Simulation summary

Formula & Symmetry & Case & Method & Remark & Result \\
\hline
SiC & F-43m & in tension along [221], other stresses relaxed & RPBE & - & σ$_{true}$ (tension, ε = 1%) 4.67 GPa; σ$_{true}$ (tension, ε = 2.5%) 11.3 GPa; σ$_{true}$ (tension, ε = 5%) 21.1 GPa; σ$_{true}$ (tension, ε = 7.5%) 29.4 GPa; σ$_{true}$ (tension, ε = 10%) 36.0 GPa; σ$_{true}$ (tension, ε = 12.5%) 41.0 GPa \\
TiAl & P4/mmm, tetragonal & L10 structure, in tension along [110], other stresses relaxed & DFT (PBEsol) & past the first instability in r2SCAN & σ$_{true}$ (tension, ε = 16.2%) 9.90 GPa; σ$_{true}$ (tension, ε = 17.5%) 8.71 GPa \\
TaAl$_{3}$ & I4/mmm, tetragonal & D022 structure, under a constant hydrostatic tension of 2 GPa, in tension along [001], other stresses relaxed, stress and strain counted from the hydrostatic state & DFT (r2SCAN) & past the first instability in r2SCAN & σ$_{true}$ (tension, ε = 30%) 29.9 GPa \\
InAs & F$\bar{4}$3m, cubic & in uniaxial strain normal to (110), lateral lattice held & DFT (PBEsol) & - & σ$_{true}$ (tension, ε = 1.2%) 1.11 GPa; σ$_{true}$ (tension, ε = 3%) 2.71 GPa; σ$_{true}$ (tension, ε = 6%) 5.02 GPa; σ$_{true}$ (tension, ε = 9%) 6.92 GPa; σ$_{true}$ (tension, ε = 12%) 8.41 GPa; σ$_{true}$ (tension, ε = 15%) 9.55 GPa \\
SiO$_{2}$ & P4$_{2}$/mnm, tetragonal & rutile-type structure, in tension along [110], other stresses relaxed & DFT (PBEsol) & past the first instability in r2SCAN & σ$_{true}$ (tension, ε = 5%) 21.7 GPa; σ$_{true}$ (tension, ε = 7.5%) 28.1 GPa; σ$_{true}$ (tension, ε = 10%) 31.9 GPa; σ$_{true}$ (tension, ε = 12.5%) 33.9 GPa; σ$_{true}$ (tension, ε = 15%) 34.5 GPa; σ$_{true}$ (tension, ε = 17.5%) 33.9 GPa \\
PtAl$_{2}$ & Fm$\bar{3}$m, cubic & fluorite-type structure, in tension along [221], other stresses relaxed & DFT (r2SCAN) & past the first instability in r2SCAN & σ$_{true}$ (tension, ε = 25%) 19.3 GPa; σ$_{true}$ (tension, ε = 27.5%) 19.9 GPa; σ$_{true}$ (tension, ε = 30%) 20.0 GPa; σ$_{true}$ (tension, ε = 32.5%) 19.3 GPa \\
TiN & Fm-3m & ordered alloy with O on 1 of 8 N sites, neutral Ti8N7O cell of symmetry Fm-3m, in tension along [100], other stresses relaxed & DFT (r2SCAN) & - & σ$_{true}$ (tension, ε = 12.5%) 29.7 GPa; σ$_{true}$ (tension, ε = 15%) 29.4 GPa; σ$_{true}$ (tension, ε = 17.5%) 28.4 GPa \\
Ag & Fm$\bar{3}$m, cubic & in tension along [211], other stresses relaxed & DFT (PBEsol) & past the first instability in r2SCAN & σ$_{true}$ (tension, ε = 10%) 6.91 GPa; σ$_{true}$ (tension, ε = 12.5%) 7.61 GPa; σ$_{true}$ (tension, ε = 15%) 7.98 GPa; σ$_{true}$ (tension, ε = 17.5%) 8.07 GPa; σ$_{true}$ (tension, ε = 20%) 7.97 GPa; σ$_{true}$ (tension, ε = 22.5%) 7.66 GPa \\
W & Im$\bar{3}$m, cubic & ordered alloy formed by replacing 1 out of every 16 W atoms with Ga, neutral W15Ga cell of symmetry Pm-3m, in tension along [100], other stresses relaxed & DFT (r2SCAN) & - & σ$_{true}$ (tension, ε = 15%) 25.8 GPa; σ$_{true}$ (tension, ε = 17.5%) 24.8 GPa \\
BaSnO$_{3}$ & Pm$\bar{3}$m, cubic & cubic perovskite structure, in tension along [111], other stresses relaxed & DFT (r2SCAN) & past the first instability in r2SCAN & σ$_{true}$ (tension, ε = 12.5%) 24.7 GPa; σ$_{true}$ (tension, ε = 15%) 28.0 GPa; σ$_{true}$ (tension, ε = 17.5%) 30.9 GPa; σ$_{true}$ (tension, ε = 20%) 33.3 GPa; σ$_{true}$ (tension, ε = 22.5%) 35.2 GPa; σ$_{true}$ (tension, ε = 25%) 36.5 GPa \\
BaZrO$_{3}$ & Pm$\bar{3}$m, cubic & cubic perovskite structure, in tension along [100], other stresses relaxed & DFT (PBEsol) & - & σ$_{true}$ (tension, ε = 1%) 2.75 GPa; σ$_{true}$ (tension, ε = 2.5%) 6.38 GPa \\
Al3Sc & Pm-3m & L12 structure, in tension along [210], other stresses relaxed & DFT (PBEsol) & - & σ$_{true}$ (tension, ε = 15%) 11.2 GPa; σ$_{true}$ (tension, ε = 17.5%) 11.4 GPa; σ$_{true}$ (tension, ε = 18.8%) 11.2 GPa; σ$_{true}$ (tension, ε = 20%) 8.04 GPa \\